Calculations on InPSe3S in P1 with r2SCAN+rVV10 yield a Se rms displacement from equilibrium along a, ⟨u_a²⟩^(1/2), at 298 K of 0.115 Å, an rms displacement u_rms of Se along [010] at T = 298 K of 0.128 Å, a square root of the c-axis mean-square displacement (MSD) of Se at 298 K of 0.137 Å, a S rms displacement from equilibrium along a, ⟨u_a²⟩^(1/2), at 298 K of 0.134 Å, an rms displacement u_rms of S along [010] at T = 298 K of 0.110 Å and a square root of the c-axis mean-square displacement (MSD) of S at 298 K of 0.108 Å.
With DFT-r2SCAN, we obtain for V6PtAu in Pm-3 (remark: The state that began with all its spins parallel has moments of quite other sizes, and lies 32 meV per spin above this order in r2SCAN, which is far less than in the model. So its spins don't follow the model, and none of these values can be relied on) a Weiss temperature of -318 K.
With r2SCAN+SOC, we obtain for Cu2BaP4 in Fddd (remark: The undoped crystal's own electrons and holes change the coefficient by 10 μV/K or more up to 10²¹ per cm³ at 300 K, up to 10²¹ at 600 K and up to 10²¹ at 900 K, and the second set's often at heavier doping and lower temperature too. Those values, of which some even have their sign reversed, hang on the overlap, and on giving electrons and holes the same relaxation time. r2SCAN can close a real gap. HSE06 gives these bands no gap) an undoped b-axis Seebeck coefficient at 300 K of -1 uV/K and an undoped b-axis Seebeck coefficient at 600 K of 5 uV/K.
With DFT-r2SCAN, we obtain for Au2NiLa6 in P2_1/c a Ni-site V_zz of 5.94 ×10²¹ V/m², a Ni-site field-gradient asymmetry parameter of 0.72, a magnitude of C_Q(Ni) of 23.3 MHz, a position of the highest-frequency peak in the nickel NQR spectrum of 12.6 MHz, an Au-site V_zz of 15.9 ×10²¹ V/m² and an Au-site field-gradient asymmetry parameter of 0.60.
With DFT-r2SCAN, we obtain for SnAuLa4 in P2_1/m a ⟨V_Bader⟩(La) of 27.7 Å^3, a ⟨V_Bader⟩(Au) of 37.0 Å^3 and a ⟨V_Bader⟩(Sn) of 40.7 Å^3.
With r2SCAN+rVV10 with HSE06 band edges, we obtain for the CuSbS2(001)/PbS(111) heterointerface (remark: this method missed its lab check) a conduction band offset E_c(film) − E_c(substrate) of 0.33 eV.
With DFT-r2SCAN, we obtain for Na2SrMgP2O8 in C2/c (T = 300 K) a percentage share of four-phonon interactions in the scattering of heat-conducting phonons of 19.
With DFT-r2SCAN, we obtain for Ta4Ba3O12 in Im-3m a L* of 17, a CIELAB a* of 15, a b* of -22 and a chroma (C*_ab) of 27.
Calculations on ZnMgLa3 in Cmcm with DFT-r2SCAN yield a magnitude of C_Q(Zn) of 0.285 MHz and a position of the highest-frequency peak in the zinc NQR spectrum of 0.085 MHz.
With r2SCAN with HSE06 band edges, we obtain for a Ni dopant on a Mg site in hexagonal perovskite MgBa3Sb2O9 (at the allowed chemical potentials that minimize its formation energy) a defect formation energy with E_F halfway between the VBM and CBM of 0.00 eV.
Calculations on AlPt4Ni3 in I4/mmm with r2SCAN+SOC yield a MCA constant of -6.98 MJ/m³ and a magnetocrystalline anisotropy energy of -1.6 meV per magnetic atom.
With DFT-r2SCAN, we obtain for InIrCa4 in P-1 an Ir-site V_zz of -27.0 ×10²¹ V/m², an Ir-site field-gradient asymmetry parameter of 0.09, a magnitude of C_Q(Ir) of 532 MHz and a position of the highest-frequency peak in the iridium NQR spectrum of 267 MHz.
Calculations on electrons in TiCu2S3 in C2/m with r2SCAN+SOC (remark: The undoped crystal's own electrons and holes change the coefficient by 10 μV/K or more up to 10¹⁹ per cm³ at 600 K and up to 10²⁰ at 900 K, and the second set's often at heavier doping and lower temperature too. Those values, of which some even have their sign reversed, hang on the gap, and on giving electrons and holes the same relaxation time. r2SCAN usually makes a gap too narrow) yield a 600 K Seebeck coefficient when doped to 1e+18 carriers per cubic centimeter of -12 uV/K.
With r2SCAN+rVV10, we obtain for AlGaZnTeSe3 in P1 an rms vibrational amplitude of zinc along a single axis at T = 298 K of 0.116 Å, an rms vibrational amplitude of gallium along a single axis at T = 298 K of 0.105 Å, an rms vibrational amplitude of aluminum along a single axis at T = 298 K of 0.101 Å, an rms vibrational amplitude of tellurium along a single axis at T = 298 K of 0.100 Å and an rms vibrational amplitude of selenium along a single axis at T = 298 K of 0.102 Å.
Calculations on chromium antimonate in Cmmm with r2SCAN+SOC yield a MCA constant of 0.097 MJ/m³ and a magnetocrystalline anisotropy energy of 0.039 meV per magnetic atom.
Calculations on electrons in BiTeSe3 in P2_1/m with HSE06+SOC yield a (S²σ/τ)_max at T = 900 K of 0.071 ×10¹⁰ W/(m K² s).
Calculations on holes in yttrium oxytungstate in P2_12_12_1 with r2SCAN+SOC (remark: The holes are so heavy that they may hop rather than move in bands, which the calculation assumes) yield a 300 K Seebeck coefficient when doped to 1e+18 carriers per cubic centimeter of 690 uV/K, a 300 K Seebeck coefficient when doped to 1e+19 carriers per cubic centimeter of 491 uV/K, a 300 K Seebeck coefficient when doped to 1e+20 carriers per cubic centimeter of 293 uV/K and a 300 K Seebeck coefficient when doped to 1e+21 carriers per cubic centimeter of 107 uV/K.
Calculations on ZnPtMg2 in Cmcm with DFT-r2SCAN yield a lowest-energy plasmon of 12.47 eV.
Calculations on interstitial H in GaAlSb2 in P-4m2 with DD-RSH-CAM yield a transition level (+/-) above E_v of 0.49 eV and a transition level (+/-) below E_c of 0.68 eV.
Calculations on a Nb dopant on a Ti site in alpha-bismuth tetratitanate (Wyck. 8f, x/a = 0.05, y/b = 0.25, z/c = 0.64) with r2SCAN with HSE06 band edges yield a transition level (+/-) above E_v of 3.46 eV and a transition level (+/-) below E_c of 0.13 eV.
With r2SCAN+SOC, we obtain for Al2MnTe4 in I-4 a local orbital moment on Mn with [0.07 0.31 1] as the spin quantisation axis of 0.027 Bohr magnetons and a local orbital moment on Mn with [1 0.91 −0.09] as the spin quantisation axis of 0.023 Bohr magnetons.
Calculations on RuMn3 in Immm with r2SCAN+SOC yield a Ru orbital moment for magnetization along the a axis of 0.001 Bohr magnetons.
Calculations on IrNi5Zr2 in Pbam with DFT-r2SCAN yield a magnitude of C_Q(Ir) of 310 MHz and a position of the highest-frequency peak in the iridium NQR spectrum of 156 MHz.
Calculations on In3Pt12Ni in P4/mmm with DFT-r2SCAN yield a Ni-site field-gradient asymmetry parameter of 0.53.